| Crystal | Symmetry | System | Method | Remark | Result |
|---|---|---|---|---|---|
| amorphous InGaZnO4 | - | Zn atom (bonded to 4 O at 1.90 to 2.05 Å), defect-free, quenched sample 3 | HSE06 on r2SCAN geometries | such values missed their lab check; a learned potential made the glass | ⁶⁷Zn quadrupole coupling constant (C_Q) 22.2 MHz |
| L10 VRh | - | cell and coordinates from the r²SCAN meta-GGA | LAK + Boltzmann transport with a constant relaxation time | the same calculation in r2SCAN missed its lab check on Hall coefficients for a constant mean free path; the lattice has imaginary phonons at 295 K in one or more functionals | ordinary low-field Hall coefficient R_H for B ∥ a at 295 K (negative for electrons) 1.45 ×10⁻¹⁰ m³/C; ordinary Hall coefficient R_0 in the low-field limit (T = 295 K, H ∥ c, negative for electrons) 1.22 ×10⁻¹⁰ m³/C; direction-averaged initial slope dρ_H/dB of the ordinary Hall resistivity at 295 K (negative if electron-like) 1.37 ×10⁻¹⁰ m³/C |
| H-covered Si(001)-2×1 | - | reaction GeCl4(g) + H* → GeCl3* + HCl(g) (exchange with a surface group; the two bonds swap partners) at a surface Si atom, 2.36 nm² cell | ωB97M-V//r2SCAN+rVV10 with a CCSD(T) cluster correction | not checked against measurements | E_ads before reaction (negative = bound) -0.41 eV; E(separated products) − E(separated reactants) -0.35 eV; reaction energy ΔE, separated reactants → adsorbed products (before desorption) -0.49 eV; E_des (product) 0.14 eV |
| single Mo atom on freestanding monolayer h-BN with a divacancy | - | where the adatom comes to rest | r2SCAN+rVV10 | - | Bader charge of Mo 1.14 e; Mo magnetic moment (Hirshfeld) 1.85 μ_B; net spin magnetization 2 μ_B; minimum Mo–N distance 2.00 angstrom; minimum Mo–B distance 2.25 angstrom |
| alpha-alumina | R-3c | palladium substituting for aluminum (Pd(Al)), direction-averaged, q = +1, n_def = 1e20 cm⁻³, carrier-phonon scattering not included | HSE06 (partly with r2SCAN force constants) + T-matrix and Boltzmann transport | the same calculation in r2SCAN missed its lab check on dopants that give free carriers; the defect's scattering is probably a little low | lattice thermal conductivity κ_L at 300 K for a boundary mean free path of 20 nm 11.1 W/m-K; lattice thermal conductivity κ_L at 300 K for a boundary mean free path of 100 nm 17.3 W/m-K; lattice thermal conductivity κ_L at 300 K for a boundary mean free path of 1000 nm 25.0 W/m-K |
| gaseous GaMe2(NH2) | - | - | PBE0-D3(BJ) | - | permanent dipole moment 0.13 D; HOMO energy, E_HOMO -7.02 eV; calculated E_gap (HOMO-LUMO) 6.63 eV; zero point energy 254.1 kJ/mol; standard entropy S° at 298 K 360 J/(mol K); harmonic vibrational frequency of the most intense IR band 271 cm^-1 |
| (Ca, Zr)-codoped AlN in the rocksalt structure (12.5% and 12.5% of cation sites, respectively) | - | fully relaxed Al36Ca6Zr6N48 supercell, one special quasi-random structure | r2SCAN+rVV10 | - | average Bader charge of Al 2.52 e; average Bader charge of Zr 2.35 e; average Bader charge of Ca 1.39 e; average Bader charge of N -2.35 e |
| amorphous In-Zn oxide (In:Zn = 1:1) | - | Zn atom (bonded to 5 O; 2.82 Å from the defect) at an O vacancy (charge 0; the missing O was bonded to 3 In and 1 Zn; nearest metals Zn at 1.8 Å, In at 2.0 Å, In at 2.5 Å, In at 2.7 Å and Zn at 2.8 Å) | HSE06 on r2SCAN geometries | such values missed their lab check; a learned potential made the glass; the sign means little, as η is near 1 | ⁶⁷Zn quadrupole coupling constant (C_Q) -15.3 MHz |
| vacancy-compensated Mn-doped Pca2₁ ZrO2, Mn on 3.12% of cation sites and vacancies on 1.56% of O sites | - | fully relaxed Zr31MnO63 supercell, one special quasi-random structure | r²SCAN | not checked against measurements | a lattice parameter 5.281 angstrom; cell parameter b 5.070 angstrom; c 5.109 angstrom |
| *MoO(OH)Cl2 → *MoO2Cl2 + *H over Mo(110) | - | - | harmonic transition-state theory on RPBE//rev-vdW-DF2 | - | decadic logarithm of the forward rate coefficient in s⁻¹ at 200 °C 9.3; decadic logarithm of the forward rate coefficient in s⁻¹ at 300 °C 9.9; decadic logarithm of the forward rate coefficient in s⁻¹ at 400 °C 10.4; 300 °C reverse rate constant per site at unit coverages, log10(k/s⁻¹) 0.1 |
| ligand exchange between [MoO2F3(H2O)]⁻ and HF yielding [MoOF4(OH)]⁻ and H2O in aqueous solution | - | - | ωB97M-V/SMD//B3LYP-D4 with no outer waters | not checked against measurements, and ωB97M-V/SMD's mean absolute error on binding constants is 8.1 log units | log K at 25 °C -4.0; standard free energy of reaction (ΔG°_r, 25 °C) 22.6 kJ/mol |
| freestanding (011)-oriented HfO2 thin film 8 cation layers thick, cut from the ferroelectric orthorhombic Pca2_1 phase | - | without surface passivation, polar axis along [001], surfaces designated by the film's polarization as cut | r2SCAN+rVV10 | not checked against measurements; the film left that phase as it relaxed, and what it became depends on the search | mean metal–ligand bond distance ⟨d⟩ in metal layer 7 numbered from the positive polar face 2.128 angstrom; mean metal–ligand bond distance ⟨d⟩ in metal layer 8 numbered from the positive polar face 2.104 angstrom |
| breakdown of CHNH2 already adsorbed on Al/Ni-terminated NiAl(110) into NH2* and CH* | - | - | harmonic transition-state theory on rev-vdW-DF2 | this method missed its lab check on barriers | decadic logarithm of the forward rate coefficient in s⁻¹ at 200 °C 5.0; decadic logarithm of the forward rate coefficient in s⁻¹ at 300 °C 6.6; decadic logarithm of the forward rate coefficient in s⁻¹ at 400 °C 7.7; 300 °C reverse rate constant per site at unit coverages, log10(k/s⁻¹) 1.6 |
| amorphous SiO2 with 4.1 OH per nm² | - | band of the bend of OH bonded to Si (mixed with the Si-O stretch of OH bonded to Si; the 3rd highest in wavenumber of 3 such; 2 modes per cell) at the reacting site after the step O-H* + SiMe3Cl → O-SiMe3* + HCl, 1.5 nm² cell | r2SCAN+rVV10 | such values missed their lab check in r2SCAN+rVV10; one small patch, and a learned potential made the glass; the product may have lower forms | position of the band's lowest-lying mode in the harmonic approximation 894 cm^-1; highest harmonic frequency in the band 925 cm^-1; harmonic infrared absorption frequency for surface-normal polarisation 895 cm^-1; harmonic wavenumber for an electric field parallel to the surface 916 cm^-1 |
| AlN(0001) with 0.75 ML NH2 and 0.25 ML NH3 together capping every top Al atom | - | C atom (bonded to 3 H and C; one of 2 alike) of intact adsorbed AlMe2(OiPr), adsorbate coverage of 1.00 per nm² | r2SCAN+rVV10 | the slab has an unscreened polarization field | C–H bond length 1.09 angstrom; carbon–carbon bond length 1.52 angstrom; height relative to the topmost heavy atom of the surface before adsorption 3.3 angstrom |
| sphalerite-structure AlN:(Zn,Zr) with 12.5 at.% Zn and 12.5 at.% Zr relative to all cations | - | fully relaxed Al36Zn6Zr6N48 supercell, one special quasi-random structure | HSE06 on r2SCAN+rVV10 geometries | this method missed its lab check | calculated band gap (counting any defect levels) 3.05 eV |